Calculated properties

formula  space group  method  result
Ba2AgGaSe5  Cmc21  DFT-HSE06  calculated least direct gap 0.91 eV; calculated band gap with spin-orbit coupling 0.91 eV
Sr₃Ca₃SnS₈  R3̄m, rhombohedral  r2SCAN+rVV10  calculated least direct gap 1.44 eV; calculated band gap with spin-orbit coupling 1.41 eV
Ag₂AlTi₂S₆  C2/m, monoclinic  DFT-HSE06  calculated least direct gap 1.30 eV
Li2NiGaO4  P2/m  DFT-HSE06  calculated least direct gap 2.23 eV
C₁₅H₉BF₂O₃  P1̄, triclinic  DFT-HSE06  calculated least direct gap 2.59 eV; calculated band gap with spin-orbit coupling 2.58 eV
K₂La₂US₆  C2/m, monoclinic  DFT-HSE06  calculated least direct gap 2.83 eV
Ba₂YFeO₅  Cmc2₁, orthorhombic  r2SCAN+U  calculated least direct gap 3.19 eV
PNH₂F₂  P2₁/c, monoclinic  DFT-HSE06  calculated least direct gap 5.84 eV; calculated band gap with spin-orbit coupling 5.78 eV
YAgSnS3  Pnma  DFT-HSE06  calculated least direct gap 1.89 eV; calculated band gap with spin-orbit coupling 1.84 eV; calculated least direct gap with spin-orbit coupling 1.84 eV
Sn₂(OH)₂Cl₆·5H₂O  C2/c, monoclinic  DFT-HSE06  calculated least direct gap 4.98 eV; calculated band gap with spin-orbit coupling 4.96 eV; calculated least direct gap with spin-orbit coupling 4.96 eV
K₃Cr₂UTe₆  C2/m, monoclinic  DFT-HSE06  calculated least direct gap 0.67 eV
KPbBr₃  Cmcm, orthorhombic  DFT-HSE06  calculated least direct gap 3.70 eV; calculated band gap with spin-orbit coupling 2.84 eV; calculated least direct gap with spin-orbit coupling 2.92 eV